First-principles data

Calculations on Li5CdO3 in P2/c with a calculation of effective masses (r2SCAN on HSE06's structure, without spin-orbit coupling) yield an effective hole mass mh* along the direction of largest mass of 31.87 m0, a splitting between the top two valence bands at the VBM of 1.35 eV, a minimum CB to CB+1 separation ΔE_min around the CBM of 0.21 eV, a minimum energy spacing between the highest and second-highest valence bands near the band edge of 1.24 eV, a magnitude of the exchange splitting of the conduction band edge of 0.00 eV and a splitting between the spin-up and spin-down valence band maxima of 0.00 eV.